According to r2SCAN, SnSi4C [Imm2] (ε_biax = -2.4% in the (001) plane) has a mean density of states in a window of roughly ±0.2 eV centred on EF of 0.201 states/eV per atom, a strain energy of 11.24 meV per atom and an average in-plane stress (σxx + σyy)/2 (tensile > 0) of -3.697 GPa. According to LAK, MnRh2In [P4/mmm] has a mean density of states in a window of roughly ±0.2 eV centred on EF of 0.258 states/eV per atom, a mean Fermi speed of 6.653 10⁵ m/s, a spin polarisation in the vicinity of the Fermi level of 12.00 % and a largest local spin magnetic moment μ_spin of 3.988 μ_B. At the r2SCAN level, RbKInSb [P-6m2] shows a mean density of states in a window of roughly ±0.2 eV centred on EF of 0.499 states/eV per atom. At the OFR2 level, CdScRhPt [F-43m] shows a mean density of states in a window of roughly ±0.2 eV centred on EF of 0.535 states/eV per atom and a mean Fermi speed of 3.941 10⁵ m/s. At the MVS level, ZrMnZn3Hg [R3m] (uniaxial strain ε = +1.6% along [0001]) shows a mean density of states in a window of roughly ±0.2 eV centred on EF of 0.574 states/eV per atom, a spin polarisation in the vicinity of the Fermi level of -19.45 % and a largest local spin magnetic moment μ_spin of 3.759 μ_B. At the vdW-DF-cx level, Sn3S [Pmm2] (under biaxial strain of +3% in the (001) plane, other dimensions fixed) (remark: doubtful: the k-mesh, or the interpolation on it, may be too coarse) shows a mean density of states in a window of roughly ±0.2 eV centred on EF of 0.421 states/eV per atom and a mean Fermi speed of 7.384 10⁵ m/s. According to HSE06, RhPt5 [Cmmm] has a mean density of states in a window of roughly ±0.2 eV centred on EF of 1.364 states/eV per atom, a G_VRH of 29.04 GPa, a Hill-averaged Young's modulus of 84.19 GPa, a ν_VRH of 0.450, a longitudinal sound velocity vl (polycrystalline) of 3.973 km/s and a transverse wave speed cT in a polycrystalline solid of 1.203 km/s. According to HSE06, PtPdTe3Se [P3m1] has a mean density of states in a window of roughly ±0.2 eV centred on EF of 0.281 states/eV per atom. At the vdW-DF3-opt2 level, L12 AuCu3 [Pm-3m] (+1.2% [001]/[110] shear strain) shows a mean density of states in a window of roughly ±0.2 eV centred on EF of 0.299 states/eV per atom, a mean Fermi speed of 8.556 10⁵ m/s, a strain energy of 0.223 meV per atom and a τ_shear of 0.681 GPa. According to LDA, Ag2IrI6 [R-3] has a mean density of states in a window of roughly ±0.2 eV centred on EF of 0.848 states/eV per atom, a G_VRH of 11.99 GPa, a Hill-averaged Young's modulus of 31.88 GPa, a C11 of 60.34 GPa, a C12 of 29.70 GPa and a C13 of 20.57 GPa. At the LDA level, PbSnZn2Te4 [R3m] shows a mean density of states in a window of roughly ±0.2 eV centred on EF of 0.162 states/eV per atom. At the r2SCAN+SOC level, Pd2CuIn [P4/mmm] (-1% biaxial strain in the (110) plane) shows a mean density of states in a window of roughly ±0.2 eV centred on EF of 0.204 states/eV per atom and a mean Fermi speed of 6.443 10⁵ m/s.